Crystal & Case & Theory & Remark & Result \\
\hline
low-density amorphous InGaZnO4 (5.24 g/cm³) & Zn atom (bonded to 5 O; 2.83 Å from the defect) at interstitial H (charge +1; as a hydroxyl; nearest metals In at 2.6 Å, Zn at 2.6 Å, Ga at 2.7 Å, In at 2.8 Å and Zn at 2.8 Å) & r2SCAN & not checked against measurements; a learned potential made the glass; without the cell's charged background, about 0.2 eV higher per unit of positive charge; with the core hole its sign may differ & Zn 1s binding energy shift in the initial-state approximation, relative to the Zn mean in the pristine film -0.11 eV; initial-state Zn 1s core-level binding energy shift relative to the same atom in the defect-free structure 0.34 eV \\
Pca2_1 Hf0.5Zr0.5O2:(Y,Gd) with 3.12% Y and 3.12% Gd on the cation sublattice and 1.56% charge-compensating V_O on the O sublattice & stress-free, Hf15Zr15YGdO63 SQS supercell, one configuration & PBEsol & not checked against measurements & orientationally averaged ε∞ 5.25 \\